At the HISS level, Y3MnAl3SiGe [P-6, hexagonal] (ferromagnetic (10-10) sheets with alternating magnetization) (remark: doubtful: it includes the strain energy of another functional's geometry) shows an energy referenced to the solution from a ferromagnetic initial guess of -9.54 meV per Mn atom. According to r2SCAN+SOC, LaTaO4 [Pbca] (+1.2% biaxial strain in the (001) plane) has a direction-averaged hole mass m_h (harmonic mean) of 0.914 mₑ, an elastic strain energy of 3.793 meV atom⁻¹ and a half-trace of the in-plane stress tensor (compression negative) of 3.514 GPa. At the rVV10 level, C4H12CdI2N4Se4 [Fdd2, orthorhombic] shows a theoretical density of 3.027 g/cm3, a mean nearest-neighbor separation of 1.354 angstrom, a unit-cell edge length a of 13.51 angstrom, a lattice parameter b of 30.99 angstrom, a c-axis lattice parameter of 8.370 angstrom and an average distance from the Se site to its first coordination shell of 1.844 angstrom. According to r2SCAN+D3(BJ), ordered GaSe0.5S0.5 [R3m, rhombohedral] (+2% (0001) biaxial strain, out-of-plane dimension fixed) has a direction-averaged hole mass m_h (harmonic mean) of 0.405 mₑ, an elastic strain energy of 7.441 meV atom⁻¹ and a half-trace of the in-plane stress tensor (compression negative) of 2.631 GPa. At the PBEsol level, VPt7Ge2 [I4/mmm, tetragonal] shows a density of states within about 0.2 eV of the Fermi energy of 0.612 states/eV per atom, a spin polarization around the Fermi energy of 17.62 % and a largest local magnetic moment (spin contribution) of 0.854 Bohr magnetons. According to r²SCAN, Cu4AlGaO7 [P63/mmc] has a formation energy from the elements of -1.3 eV per atom. At the r²SCAN level, Ge7Si6C3 [R3m] shows a density of states within about 0.4 eV of the Fermi energy of 0.109 states/eV per atom. At the r²SCAN level, Fe2NiPd [P4/mmm, tetragonal] shows a density of states within about 0.2 eV of the Fermi energy of 0.615 states/eV per atom, a spin polarization around the Fermi energy of -54.32 %, a shear modulus (VRH average) of 74.51 GPa, a Hill-averaged Young's modulus of 196.7 GPa, a second-order elastic constant C11 of 225.1 GPa and a second-order elastic constant C12 of 169.2 GPa. According to MEAM (force field), CrCo7 [P-6m2, hexagonal] has a second-order elastic constant C44 of 66.28 GPa, a Poisson's ratio (Voigt–Reuss–Hill average) of 0.333, a polycrystalline longitudinal elastic wave velocity v_l of 5.880 km/s, a shear sound speed (polycrystalline) of 2.944 km/s and a Debye temperature from elastic constants of 441.2 K. According to r²SCAN, In2VAsO8 [I-4] (remark: doubtful) has an electron effective mass of 3.17 mₑ. At the TASK level, CsLaPbF6 [P31c, trigonal] (ordering with P3 symmetry, 100% of pairs unlike) shows a calculated band gap of 7.1 eV. According to PET-OMat-S (machine-learned potential), SrPb2Te2Se [Immm, orthorhombic] has a shear modulus (VRH average) of 20.40 GPa, a Hill-averaged Young's modulus of 52.05 GPa, a Poisson's ratio (Voigt–Reuss–Hill average) of 0.276, a polycrystalline longitudinal elastic wave velocity v_l of 3.127 km/s, a shear sound speed (polycrystalline) of 1.741 km/s and a Debye temperature from elastic constants of 177.5 K. According to PBEsol, Cd3PbS2Te2 [Pm] (remark: doubtful: the gap is so narrow that the bands may be crossed or inverted) has a calculated band gap of 0.1 eV. According to PBEsol+SOC, Rb2NaFeH6 [P-3m1] has a net magnetic moment μ of 0.1 Bohr magnetons per atom. According to HSE06, YSc2Pd3 [P4/mmm, tetragonal] (external pressure of 10 GPa) has a density of states within about 0.2 eV of the Fermi energy of 0.465 states/eV per atom. According to SevenNet-0 (machine-learned potential), UFe4Si4 [I4/m] (remark: not the ground state; without LO-TO splitting) has a maximum zone-center phonon frequency (no LO-TO splitting) of 454 cm-1.